Computed values

According to PBEsol+SOC, the (111) surface of Rb2MnI6 [Fm-3m] (12.8 Å film) (remark: doubtful: it includes the strain energy of another functional's geometry) has a surface energy σ of 0.07 J/m².
According to SG4, a (100)-oriented surface of RbZnInAs2 (rubidium zinc indium arsenide) [C2/m, monoclinic] (20.2 Å thick) (remark: doubtful: it includes the strain energy of another functional's geometry) has a surface energy σ of 0.38 J/m².
According to PET-OMat-S (machine-learned potential), the (010) surface of Zr2NiSi2 [C2/m] (3.9 Å film) has a surface energy σ of 2.20 J/m².
At the vdW-DF3-opt2 level, a (110)-oriented surface of Li-Nb-Ir-Al compound LiNbIrAl [F-43m, cubic] (6.5 Å thick) (remark: doubtful: it includes the strain energy of another functional's geometry) shows a surface energy σ of 2.36 J/m².
According to DFT (PBEsol), a (10-10)-oriented surface of W-Rh compound WRh5 [P-62m, hexagonal] (12.2 Å thick) has a surface energy σ of 3.05 J/m².
At the HSEsol level, a (100)-oriented surface of Ba-Au-Sn compound Ba2Au2Sn [Immm, orthorhombic] (4.8 Å thick) (remark: doubtful: it includes the strain energy of another functional's geometry) shows a surface energy σ of 0.57 J/m².
At the r2SCAN meta-GGA level, a (101)-oriented surface of Mn-Fe-Al compound Mn2FeAl3 [P4/mmm, tetragonal] (10.8 Å thick) (remark: doubtful: it includes the strain energy of another functional's geometry) shows a surface energy σ of 1.83 J/m².
At the MACE-MPA-0 (machine-learned potential) level, the (001) surface of Y3Se2S2 [C2/m] (13.6 Å film) shows a surface energy σ of 0.48 J/m².
At the PET-OMAD-S (machine-learned potential) level, ordered Ta0.5Nb0.5C(11-20) surface [R3m, rhombohedral] (4.6 Å thick) shows a surface energy σ of 3.27 J/m².
According to HSE06 hybrid DFT, a (11-20)-oriented surface of Cu-Al compound Cu4Al3 [R3m, rhombohedral] (6.8 Å thick) (remark: doubtful: it includes the strain energy of another functional's geometry) has a surface energy σ of 1.16 J/m².
According to r2SCAN meta-GGA, the (101) surface of TiNb2Mo3 [P4/mmm] (12.0 Å film) has a surface energy σ of 2.85 J/m².
At the r2SCAN meta-GGA level, a (001)-oriented surface of Co-Ni compound Co4Ni [Immm, orthorhombic] (18.3 Å thick) (remark: doubtful: it includes the strain energy of another functional's geometry) shows a surface energy σ of 2.71 J/m².
At the r²SCAN+rVV10 level, the (001) surface of Ti3In [Pmmn] (10.5 Å film) (remark: doubtful: it includes the strain energy of another functional's geometry) shows a surface energy σ of 1.88 J/m².
At the DFT (PBEsol) level, the (110) surface of Tl2RuCl2Br4 [C2/m] (11.3 Å film) shows a surface energy σ of 0.06 J/m².
At the MACE-MPA-0 (machine-learned potential) level, the (101) surface of TaCo4Al5 [P4/mmm] (11.1 Å film) shows a surface energy σ of 2.59 J/m².
At the r²SCAN+rVV10 level, a (110)-oriented surface of YNiF5 (yttrium nickel fluoride) [C2/c, monoclinic] (10.1 Å thick) (remark: not the ground state) shows a surface energy σ of 0.94 J/m².